Formula, Symmetry, System, Method, ⁶⁹Ga nuclear quadrupole coupling eQV_zz/h [MHz], Integrated spin magnetization in the atom's Voronoi volume [electrons]
β-Ga2O3, C2/m, "Re on Ga's site, charge +2, spin 1, on the Ga site with 6 O at a mean 2.00 Å, about C1 symmetry, nucleus: Ga with 4 O at 1.81 to 1.90 Å, 3.42 Å from the atom with the most spin", r2SCAN on HSE06 geometries, 29.9, 0.006